First-principles data

CaYbSi (space group F-43m) was studied in r2SCAN+rVV10, where its modulus of elasticity in shear equals 28 GPa and its Young's modulus (Y) equals 69 GPa.
the Ir4Li2NiOs (201) surface (space group Pmm2) (no spin) was studied in DFT-r2SCAN, where its surface energy equals 2.35 J/m2.
Ir2OsTe6 (space group Pnma) was studied in DFT-r2SCAN, where its V/N equals 24.3 A^3/atom.
Within linear response in r2SCAN, hexagonal nickel nitride is found to have an electron-phonon coupling strength of 0.31.
Within Boltzmann equation in the hybrid HSE06, Ga4SnO8 (space group C2/m) is found to have a HSE06 BTE fraction of phonon thermal conductivity arising from intermode tunneling at room temperature of 2.73 %, a κ_L,max/κ_L,min at room temperature (HSE06, BTE) of 2.36, a lattice contribution to the thermal conductivity at room temperature, minimized over direction (Boltzmann equation, HSE06 hybrid functional) of 8.26 W/mK, a mean frequency-normalised phonon linewidth at room temperature from HSE06 Boltzmann transport of 1.42 % and an average lattice thermal conductivity at room temperature (HSE06) of 13.17 W/mK.
CuH2Pd4 (space group C2/m) was studied in DFT-r2SCAN, where its compression modulus equals 163 GPa.
Within HSE06 with spin-orbit coupling, ordered Sn0.5Ge0.5Se (space group R3m) is found to have a HSE06 direct–fundamental gap difference including SOC of 0.00 eV and a SOC-induced band gap narrowing (HSE06) of 0.05 eV.
the B2Fe5Ir (113) surface (space group Amm2) was studied in DFT-r2SCAN, where its surface energy equals 2.58 J/m2.
AlIrO4 (space group I41md) was studied in DFT-r2SCAN, where its E_f equals -1.88 eV atom⁻¹.
Within DFT-r2SCAN, HfO4Ra2 (space group I4/mmm) is found to have a V/N of 17.7 A^3/atom.
Within G₀W₀@r2SCAN, I2La4Te3 (space group P-3m1) (start: r²SCAN) is found to have a G0W0 quasiparticle lifetime of electrons 2 eV above the Fermi level of 2.3 fs, an electron λ_inel (2 eV, G₀W₀) of 0.2 nm and an electron λ_inel (5 eV, G₀W₀) of 0.4 nm.
The (01-15) surface of SrSn2Bi2 (space group R-3m) was studied in DFT-r2SCAN, where its work function equals 3.74 eV.